When a neutral germanium-on-copper antisite (site 2 of 4) in Al2Cu9Ge (P4/mmm, no. 123) (48 atoms per supercell, pure elements as reference) is calculated with MACE-MPA-0 (machine-learned potential), the defect formation energy is 0.68 eV.

We ran HSE on a (101) surface slab of In2Co (t ≈ 8 Å, outermost Co atoms replaced with Fe) and found that its electron spin polarization in an energy window around EF is 6.79 % and its largest atomic spin magnetic moment is 2.901 μ_B.

We ran revTPSS on MoSi7C8 (P3m1, no. 156) (remark: doubtful: it includes the strain energy of another functional's geometry) and found that its E_f is -0.21 eV atom⁻¹.

When the (100) face of Ni5Ge (C2/m, no. 12) (t_film = 3.7 Å) is calculated with HISS, the calculated band gap Eg is 0.00 eV.

When an aluminum dopant on a silicon site (next to 8 Mo and 2 Si) in tetragonal Mo5Si3 (substituted fraction x = 1/18) is calculated with GGA-PBEsol, the DOS near EF (about ±0.4 eV) is 0.635 states/eV per atom.

We ran HISS+SOC on a neutral Al-on-As antisite (next to 3 Al and 1 In) in InAl3As3Sb (Amm2) (32-atom cell) and found that its calculated widest gap in the density of states around EF is 0.617 eV and its calculated highest occupied to lowest unoccupied eigenvalue gap is 0.178 eV.

When a neutral interstitial lithium atom in CoC6N6H3 (P-31m, no. 162) (32-atom host supercell) is calculated with TASK, the total spin moment per cell is 0.994 μ_B and the largest atomic spin magnetic moment is 0.814 μ_B.

When a neutral In vacancy (site 2 of 3) in In3GaAlSb5 (Imm2) (30-atom cell) is calculated with r²SCAN, the average outward displacement of the defect's nearest neighbors is -0.340 Å and the maximum host-atom displacement is 0.406 Å.

We ran SevenNet-0 (machine-learned potential) on NbRhCoGa (I-4m2) (remark: doubtful: it relaxed to a cell whose proportions differ from the given one's by over 8%) and found that its elastic stiffness coefficient c44 is 33.51 GPa and its Voigt-Reuss-Hill Poisson ratio ν_VRH is 0.429.

We ran HSE on the (100) face of SnPd4 (Fdd2, no. 43) (t_film = 7.2 Å) (remark: doubtful: it includes the strain energy of another functional's geometry) and found that its surface energy per unit area is 1.02 J/m2.

When the (001) face of Ti2Zr2C3 (C2/m, no. 12) (t_film = 15.8 Å) is calculated with HSEsol, the calculated band gap Eg is 0.00 eV.

We ran HSE on the (100) face of Ni2Fe3Mn2 (C2/m, no. 12) (t_film = 14.8 Å) (remark: not the ground state) and found that its DOS near EF (about ±0.2 eV) is 0.306 states/eV per atom, its electron spin polarization in an energy window around EF is -32.57 % and its largest atomic spin magnetic moment is 3.739 μ_B.

We ran MACE-MPA-0 (machine-learned potential) on a neutral aluminum vacancy (site 2 of 2) in Al4BaO7 (C2/c, no. 15) (48 atoms per supercell, pure elements as reference) and found that its defect formation energy is 11.72 eV.

We ran HSE on FeSi-type OsSi and found that its E_onset (α = 10 μm⁻¹) is 1.952 eV, its power reflection coefficient at 589 nm is 40.47 %, its n at 589 nm is 4.400 and its Im(ñ) at 193 nm is 1.553.

We ran r²SCAN on Cd6Mn (Cmcm, no. 63) and found that its net magnetization is 0.55 μ_B/atom.

We ran GAM on a lead dopant on a copper site in CuO (P42/mmc, no. 131) (substituted fraction x = 1/16) and found that its DOS near EF (about ±0.4 eV) is 0.589 states/eV per atom.

We ran N12 on CuNi3Fe2 (P4/mmm, no. 123) and found that its calculated band gap Eg is 0.00 eV.

When a barium dopant on a lanthanum site in TaLaSr2O6 (P21/c, no. 14) (substituted fraction x = 1/4) is calculated with r2SCAN+D3(BJ), the total spin moment per cell is 1 μ_B and the largest atomic spin magnetic moment is 0.160 μ_B.

We ran rev-vdW-DF2 on the (001) face of BiLuO4 (P2/c, no. 13) (t_film = 10.8 Å) (remark: doubtful: it includes the strain energy of another functional's geometry) and found that its surface energy per unit area is 1.21 J/m2.

When the (101) face of MoLu2O6 (I-42m, no. 121) (t_film = 3.9 Å) is calculated with HISS, the calculated band gap Eg is 5.70 eV.

We ran r²SCAN on the (010) face of AlTi (Pmma, no. 51) (t_film = 17.4 Å) and found that its surface energy per unit area is 1.64 J/m2.

We ran GGA-PBEsol on a neutral sulfur-on-palladium antisite in AgPdS4 (P2/c, no. 13) (24-atom host supercell) (remark: doubtful: the cell's symmetry or starting geometry may have kept it from a lower structure) and found that its DOS near EF (about ±0.4 eV) is 0.480 states/eV per atom.

When CuNi2Co (I4/mmm, no. 139) is calculated with mTASK, the DOS near EF (about ±0.2 eV) is 0.796 states/eV per atom, the ⟨vF⟩ is 3.125 10⁵ m/s, the electron spin polarization in an energy window around EF is -71.79 % and the largest atomic spin magnetic moment is 2.212 μ_B.

We ran HSE on the (11-20) face of VBaF6 (R-3, no. 148) (t_film = 7.4 Å) and found that its CBM depth below vacuum is 4.97 eV.

When Lu4S5O3 (Cm, no. 8) is calculated with MACE-MPA-0+D3(BJ) (machine-learned potential) (remark: doubtful: the cell and its end members may not have kept one structure), the mixing energy relative to LuO2 and LuS2 in the C2/m structure is 86.66 meV per atom.

When a vanadium dopant on a hafnium site in HfYBa2O6 (Fm-3m, no. 225) (substituted fraction x = 1/4) is calculated with r2SCAN+rVV10 (remark: doubtful: the cells may be in different spin or electronic states, so their differences needn't come from the stated change), the energy of substitution is 1.07 eV.

We ran GGA-PBEsol on Zn4TeS3 (P-43m, no. 215) and found that its density ρ is 4.737 g/cc, its average nearest-neighbor distance ⟨dNN⟩ is 2.378 Å, its lattice constant a is 5.541 Å, its mean separation ⟨d⟩ between sulfur and its 4 closest neighbors is 2.355 Å and its mean separation ⟨d⟩ between tellurium and its 4 closest neighbors is 2.546 Å.

When ScTiNi2 (P4/mmm) is calculated with r²SCAN, the atomic volume is 14.6 A^3/atom.

As measured, bulk NiAs2 (β, rammelsbergite, marcasite type, Pnnm) has a band gap of 0.05 eV (ceramic, thermal gap, approximate, from data at 400-500 K, resistivity vs temperature). When the (100) surface of rammelsbergite (NiAs2) (Pnnm) (4.7 Å film) is calculated with r2SCAN+rVV10, the calculated band gap Eg is 0.00 eV.

We ran r²SCAN on the (11-20) face of Sc2AsSb (R-3m, no. 166) (t_film = 7.9 Å) and found that its work function Φ is 4.23 eV.

When a neutral lithium vacancy in MgLiCl2Br (P21/m, no. 11) (30-atom host supercell) is calculated with DD-r2SCANH (remark: doubtful: the run may have ended in a false, metastable or unconverged electronic or spin state), the calculated widest gap in the density of states around EF is 6.355 eV, the calculated highest occupied to lowest unoccupied eigenvalue gap is 0.000 eV and the largest atomic spin magnetic moment is 0.251 μ_B.

We ran WC on the (001) surface of In (P4132) (6.0 Å film) (remark: doubtful) and found that its DOS near EF (about ±0.2 eV) is 0.436 states/eV per atom.